First-principles data

Compound & Case & Method & Remark & Result \\
\hline
a-InZnO (In:Zn = 2:1) & O atom (bonded to 3 In and 1 Zn; 3.47 Å from the defect) at an O vacancy (charge +2; the missing O was bonded to 2 In and 1 Zn; nearest metals Zn at 1.5 Å, In at 2.1 Å, Zn at 2.7 Å, In at 2.9 Å and Zn at 3.1 Å) & DFT (r2SCAN) & such values missed their lab check; a learned potential made the glass; the sign means little, as η is near 1 & ¹⁷O QCC (C_Q) 2.51 MHz; asymmetry η$_{Q}$ of the quadrupole coupling tensor 0.94 \\
amorphous indium gallium zinc oxide with an atomic ratio of In:Ga:Zn = 2:1:3 & O atom (bonded to 2 Ga and 1 Zn at 1.82 to 2.00 Å), pristine, quenched model 5 & r2SCAN with semicore states & such values missed their lab check; a learned potential made the glass & ¹⁷O QCC (C_Q) 4.29 MHz \\
a-InZnO (In:Zn = 1:2) & O atom (bonded to 2 In and 2 Zn; to 1 In and 2 Zn without the defect; 3.96 Å from the defect) at an O vacancy (charge +2; the missing O was bonded to 1 In and 3 Zn; nearest metals Zn at 2.0 Å, Zn at 2.1 Å, Zn at 2.5 Å, In at 2.8 Å and In at 2.9 Å) & LAK on r2SCAN geometries & such values missed their lab check; a learned potential made the glass; includes a lasting rearrangement of the glass & ¹⁷O QCC (C_Q) 1.39 MHz \\
amorphous In-Zn oxide (In:Zn = 1:3) & O atom (bonded to 1 In and 3 Zn; 3.50 Å from the defect) at an O vacancy (charge 0; the missing O was bonded to 1 In and 3 Zn; nearest metals In at 1.7 Å, Zn at 1.8 Å, Zn at 2.1 Å, Zn at 2.5 Å and In at 3.3 Å) & DFT (r2SCAN) & such values missed their lab check; a learned potential made the glass; it may ionize in a larger cell & ¹⁷O QCC (C_Q) -2.47 MHz; asymmetry η$_{Q}$ of the quadrupole coupling tensor 0.84 \\